Task: estimate the transition-state theory on rev-vdW-DF2//r2SCAN+rVV10 result for the reaction O-H* + GeH4 → O-GeH3* + H2 on dehydrated amorphous SiO$_2$ with 1.4 free OH groups per nm² and strained, exposed Si atoms (1.45 nm² surface unit cell, gas-phase pressure of 10 Pa) (remark: this method missed its lab check on sticking probabilities; one patch of a glass that a learned potential made; the slab has a lower form; with estimated vibrations).
Answer: log10 of the net turnover frequency in s⁻¹ at 150 °C, neglecting competing reactions -17.2, log10 of the net turnover frequency in s⁻¹ at 250 °C, neglecting competing reactions -13.7, log10 of the net turnover frequency in s⁻¹ at 350 °C, neglecting competing reactions -11.3 and log10 of the net turnover frequency in s⁻¹ at 450 °C, neglecting competing reactions -9.6

Task: estimate the r2SCAN on r2SCAN+rVV10 geometries result for intact adsorbed InEt3 on amorphous InGaZnO$_4$ with 6.9 OH groups/nm² (adsorbed at a surface density of 0.86 × 10¹⁴ per cm²) (remark: one small patch, and a learned potential made the glass; the surface is metastable, as it has a lower form).
Answer: adsorbate-induced vacuum level shift relative to the adsorbate-free surface 0.21 eV

Task: estimate the harmonic transition-state theory on rev-vdW-DF2 result for the dissociation of adsorbed MoOI$_2$ into adsorbed MoI$_2$ and O on Mo(110) (remark: this method missed its lab check on barriers; the saddle has no imaginary mode on a rigid slab).
Answer: log10 of the rate constant of the forward reaction in s⁻¹ at 200 °C 11.1, log10 of the rate constant of the forward reaction in s⁻¹ at 300 °C 11.4 and log10 of the rate constant of the forward reaction in s⁻¹ at 400 °C 11.5

Task: estimate the HSE06 on r2SCAN+rVV10 geometries result for an isolated slab with 2 metal-atom layers built from bulk P42/nmc HfO$_2$ in the (001) orientation (lattice allowed to relax in the film plane, symmetry kept fixed, areas evaluated as cut, nothing adsorbed, axes of the 3.6 × 3.6 × 5.2 Å cell) (remark: not checked against measurements).
Answer: total energy of the corresponding bulk phase relative to the bulk m-phase (P21/c) 154.7 meV per cation

Task: estimate the harmonic transition-state theory on RPBE//rev-vdW-DF2 result for the reaction Ir(acac)3* → Ir(acac)2* + acac* on Al/Ir-terminated IrAl(110) (acac: acetylacetonate) (remark: DFT didn't follow the whole path).
Answer: common logarithm of the rate constant of the back reaction in s⁻¹ per site, at 300 °C and unit coverages -1.7 and base-10 logarithm of the reactive sticking coefficient at 300 °C -29.6

Task: estimate the PBEsol + Boltzmann transport with a constant mean free path result for Heusler ScCu$_2$Ga (Fm-3m) (after r2SCAN structural relaxation) (remark: the same calculation in r2SCAN missed its lab check).
Answer: effective carrier density derived from the magnitude of the averaged Hall coefficient at 295 K 2.44 ×10²² cm⁻³ and μ$_H$/λ at 295 K (mean free path λ in nm) 2.02 cm²/Vs

Q: What does r2SCAN give for an O atom (bonded to 2 In, 1 Ga and 1 Zn; 2.73 Å from the defect) at interstitial H (charge +1; as a hydroxyl; nearest metals Zn at 2.3 Å, Zn at 2.4 Å, Ga at 2.5 Å, In at 2.9 Å and In at 2.9 Å) in a-InGaZnO (In:Ga:Zn = 2:1:3) (remark: not checked against measurements; a learned potential made the glass; without the cell's charged background, about 0.2 eV higher per unit of positive charge; with the core hole its sign may differ)?
A: The O 1s binding energy shift without final-state effects, relative to the O average in the defect-free film is -0.07 eV and the initial-state oxygen 1s core-electron binding energy minus that of the same atom without the defect is -0.12 eV.

Q: What does DD-PBE0 on HSE06 geometries give for interstitial Fe next to interstitial H in diamond cubic Si (Fd-3m) (charge 0, spin 3/2, about Cs symmetry, nucleus: Si with 4 Si at 2.34 to 2.42 Å and 1 Fe at 2.49 Å, 2.49 Å from the atom with the most spin) (remark: the isotropic part lacks core polarization)?
A: The ²⁹Si Fermi contact term is 4.14 MHz and the anisotropic ²⁹Si hyperfine constant b (A∥ = a + 2b) is 1.27 MHz.

Task: estimate the transition-state theory on r2SCAN+rVV10 result for the reaction Hf(NEtMe)4 → Hf(NEtMe)3* + NEtMe* (Hf(NEtMe)4 = tetrakis(ethylmethylamido)hafnium) at a full inhibitor layer of butylphosphonic acid (bound by BuPO3H2 → PC4H10O3* + ½ H2; 5.7 per nm²) on bare Ru(0001) (1.57 nm² cell, gas at 10 Pa) (remark: not checked against measurements; a surface atom is drawn up, over an unknown barrier; from a constrained structure, not a true saddle; the reference layer relaxed to a lower form; the top may be a constrained point on the way into the layer; with estimated vibrations).
Answer: log10 of the attempt frequency for reaction from the adsorbed state in s⁻¹ at 250 °C 9.7 and log10 of the first-order rate constant for reaction of the adsorbed species, in s⁻¹, at 250 °C -59.8

Task: estimate the optB88-vdW//rev-vdW-DF2 result for the step RhCl* + H* → Rh* + HCl* on the Al/Rh-terminated RhAl(110) surface (remark: this method puts whole depositions too far uphill).
Answer: energy of reaction with all species adsorbed separately 1.36 eV

Q: What does r2SCAN+rVV10 give for polar orthorhombic (Pca21) ZrO$_2$ with Y on 3.12% of the cation sites and Nb on 3.12% of the cation sites (cell and ions relaxed to zero stress, single Zr$_{30}$YNbO$_{64}$ SQS cell, single-domain state, 1 along the long axis, 3 along P measured from the fluorite phase) (remark: not checked against measurements)?
A: The e$_{33}$ is -1.70 C/m2, the e$_{31}$ is -1.83 C/m2, the e$_{32}$ is -1.95 C/m2, the e$_{15}$ is -0.27 C/m2 and the e$_{24}$ is 0.76 C/m2.

Q: What does harmonic transition-state theory on r2SCAN+rVV10//rev-vdW-DF2 give for the reaction Al(CH2CHCH2)(C2H5)2* → Al(CH2CHCH2)(C2H5)* + C2H5* on Al/Co-terminated CoAl(110) (remark: the same calculation in rev-vdW-DF2 missed its lab check on barriers; a bond is so stretched that an adsorbate may be little more than its pieces; close to its periodic image, so may depend on the cell's size; the barrier may be far too high, as the path may not begin at the reactant's lowest pose; the path may not begin at the reactant's pose; the slab's lower magnetic state isn't used)?
A: The log10 of the rate constant of the forward reaction in s⁻¹ at 200 °C is 10.1, the log10 of the rate constant of the forward reaction in s⁻¹ at 300 °C is 10.2 and the log10 of the rate constant of the forward reaction in s⁻¹ at 400 °C is 10.3.

Task: estimate the r2SCAN+rVV10 result for the reaction SiH3Cl(g) → SiH2Cl* + H* (dissociative adsorption) at the two atoms of one dimer (bare Ge and bare Ge) on clean (001) surface of silicon with 2×1 periodicity (surface supercell of 2.36 nm²).
Answer: d(Si–Ge) at the TS (bond formed) 2.62 Å, d(H–Ge) at the TS (bond formed) 1.65 Å, TS bond length of the Si–H bond that is cleaved 1.80 Å and lower bound on the imaginary frequency of the transition state 158 cm^-1

Task: estimate the r2SCAN+rVV10 result for wurtzite AlN with Ca on 8.33% of the cation sites and V on 4.17% of the cation sites (stress-free, one quasi-random Al42Ca4V2N48 cell).
Answer: mean in-plane Born effective charge of Al (plane normal to c) 2.59 e, Z*$_{33}$(Al), mean, with axis 3 along c 2.73 e, mean in-plane Born effective charge of Ca (plane normal to c) 2.23 e, Z*$_{33}$(Ca), mean, with axis 3 along c 2.27 e, mean in-plane Born effective charge of V (plane normal to c) 3.02 e and Z*$_{33}$(V), mean, with axis 3 along c 3.57 e

Task: estimate the HSE06 result for substitutional Ti on the Si site in beta-Si$_3$N$_4$ (charge -1, spin 1/2, about Cs symmetry, nucleus: Si with 4 N at 1.73 to 1.74 Å, 4.58 Å from the atom with the most spin) (remark: the isotropic part lacks core polarization).
Answer: ²⁹Si principal hyperfine coupling constant (smallest in magnitude) -5.82 MHz, median-magnitude eigenvalue of A(²⁹Si) -5.98 MHz and ²⁹Si HF tensor principal value A$_{ii}$ (largest in magnitude) -7.37 MHz